DFT results

Task: estimate the r²SCAN result for intermetallic Mg5PdPt6 [#71].
Answer: optical absorption per unit volume of a small spherical particle in water between 400 and 700 nm 19 μm²/μm³ and optical absorption per unit volume of a small spherical particle in water between 700 and 1350 nm 5.1 μm²/μm³

Q: What does r²SCAN give for Hf2Pd4Au3 [C2/m]?
A: The optical absorption per unit volume of a small spherical particle in water between 400 and 700 nm is 11 μm²/μm³ and the optical absorption per unit volume of a small spherical particle in water between 700 and 1350 nm is 6.0 μm²/μm³.

Q: What does r²SCAN give for intermetallic Ba3Zn2Sn3 [#63]?
A: The optical absorption per unit volume of a small spherical particle in water between 400 and 700 nm is 12 μm²/μm³ and the optical absorption per unit volume of a small spherical particle in water between 700 and 1350 nm is 3.1 μm²/μm³.

Task: estimate the r²SCAN result for intermetallic CaIrGaAl3 [#51].
Answer: optical absorption per unit volume of a small spherical particle in water between 400 and 700 nm 9.3 μm²/μm³ and optical absorption per unit volume of a small spherical particle in water between 700 and 1350 nm 5.8 μm²/μm³

Q: What does r²SCAN give for intermetallic MgAg12Al6 [#148]?
A: The optical absorption per unit volume of a small spherical particle in water between 400 and 700 nm is 15 μm²/μm³ and the optical absorption per unit volume of a small spherical particle in water between 700 and 1350 nm is 3.0 μm²/μm³.

Task: estimate the r²SCAN result for LaIr6Sn4 [P-6m2].
Answer: optical absorption per unit volume of a small spherical particle in water between 400 and 700 nm 14 μm²/μm³ and optical absorption per unit volume of a small spherical particle in water between 700 and 1350 nm 4.5 μm²/μm³

Q: What does r²SCAN give for BaLaPt8B2 [P6/mmm]?
A: The optical absorption per unit volume of a small spherical particle in water between 400 and 700 nm is 14 μm²/μm³ and the optical absorption per unit volume of a small spherical particle in water between 700 and 1350 nm is 4.9 μm²/μm³.

Q: What does r²SCAN give for intermetallic PdPtAl [#194]?
A: The optical absorption per unit volume of a small spherical particle in water between 400 and 700 nm is 21 μm²/μm³ and the optical absorption per unit volume of a small spherical particle in water between 700 and 1350 nm is 4.6 μm²/μm³.

Task: estimate the r²SCAN result for intermetallic TiCo4Zn [#216].
Answer: optical absorption per unit volume of a small spherical particle in water between 400 and 700 nm 13 μm²/μm³ and optical absorption per unit volume of a small spherical particle in water between 700 and 1350 nm 3.8 μm²/μm³

Q: What does r²SCAN give for cobalt silicide (Co5Si) [#123]?
A: The optical absorption per unit volume of a small spherical particle in water between 400 and 700 nm is 15 μm²/μm³ and the optical absorption per unit volume of a small spherical particle in water between 700 and 1350 nm is 4.7 μm²/μm³.

Q: What does r²SCAN give for Y4GaAsS2 [#10]?
A: The optical absorption per unit volume of a small spherical particle in water between 400 and 700 nm is 19 μm²/μm³ and the optical absorption per unit volume of a small spherical particle in water between 700 and 1350 nm is 9.8 μm²/μm³.

Q: What does r²SCAN give for intermetallic Zr3PtGa3 [#12]?
A: The optical absorption per unit volume of a small spherical particle in water between 400 and 700 nm is 16 μm²/μm³ and the optical absorption per unit volume of a small spherical particle in water between 700 and 1350 nm is 6.3 μm²/μm³.

Q: What does r²SCAN give for Ca2Pd3CuAs4 [P-4m2]?
A: The optical absorption per unit volume of a small spherical particle in water between 400 and 700 nm is 28 μm²/μm³ and the optical absorption per unit volume of a small spherical particle in water between 700 and 1350 nm is 5.4 μm²/μm³.

Task: estimate the r²SCAN result for intermetallic Y3Ni2 [#148].
Answer: optical absorption per unit volume of a small spherical particle in water between 400 and 700 nm 17 μm²/μm³ and optical absorption per unit volume of a small spherical particle in water between 700 and 1350 nm 5.2 μm²/μm³

Task: estimate the r²SCAN result for CaFeBN [#129].
Answer: optical absorption per unit volume of a small spherical particle in water between 400 and 700 nm 19 μm²/μm³ and optical absorption per unit volume of a small spherical particle in water between 700 and 1350 nm 12 μm²/μm³

Q: What does r²SCAN give for strontium platinum silicide (Sr3Pt7Si2) [#166]?
A: The optical absorption per unit volume of a small spherical particle in water between 400 and 700 nm is 23 μm²/μm³ and the optical absorption per unit volume of a small spherical particle in water between 700 and 1350 nm is 4.2 μm²/μm³.